We ran ωB97M(2) with measured sublimation enthalpies on the reaction Co(iPr-amd)2(g) + 24 H2O(g) → Co(s) + 12 CO2(g) + 4 HCN(g) + 39 H2(g) (iPr-amd: N,N'-diisopropylacetamidinate) (remark: the same calculation in ωB97M-V missed its lab check) and found that its ΔH_r at 298 K is 18.24 eV.
When the reaction Pt(MeCp)(CH3)3(g) + 9 HCOOH(g) → Pt(s) + 18 CO(g) + 17 H2(g) is calculated with ωB97M-V with measured sublimation enthalpies (remark: this method missed its lab check), the ΔH_r at 298 K is 13.35 eV.
When the reaction 3 MoH2Cp2(g) + 2 Si2Cl6(g) + 12 H2(g) → Mo3Si(s) + 3 SiCl4(g) + 15 C2H4(g) is calculated with CCSD(T) with measured sublimation enthalpies and rev-vdW-DF2's formation energy of the solid, the ΔH_r at 298 K is -2.35 eV.
When the reaction Ir(hfac)(CO)2(g) + 5/4 N2H4(g) → Ir(s) + CF3CHO(g) + 2 HCN(g) + 3 CO(g) + 1/4 N2(g) + 3 HF(g) (hfac: hexafluoroacetylacetonate) is calculated with ωB97M-V with measured sublimation enthalpies (remark: this method missed its lab check), the ΔH_r at 298 K is 1.44 eV.
When the reaction Mo(C6H6)2(g) + 2/3 Si3H8(g) → MoSi2(s) + C6H6(g) + 3 C2H2(g) + 8/3 H2(g) is calculated with ωB97M-V with measured sublimation enthalpies and rev-vdW-DF2's formation energy of the solid (remark: this method missed its lab check), the ΔH_r at 298 K is 2.42 eV.
When W(CH3)6 (g) + 6 H2O2 (g) = W (s) + 6 CO2 (g) + 15 H2 (g) is calculated with ωB97M(2) with measured sublimation enthalpies (remark: the same calculation in ωB97M-V missed its lab check), the ΔH_r at 298 K is -18.37 eV.
We ran ωB97M(2) with measured sublimation enthalpies on the reaction [Al(CH3)2Cl]2(g) + 1/3 [CuI]3(g) → Cu(s) + Al(CH3)2I(g) + Al(CH3)Cl2(g) + CH3(g) (remark: the same calculation in ωB97M-V missed its lab check) and found that its ΔH_r at 298 K is 2.67 eV.